ordered Hf₀.₅Zr₀.₅Mn₂ (F4̄3m), -0.5% uniaxial strain along [110] / DFT-HSE06 / magnetic moment 1.81 μB/atom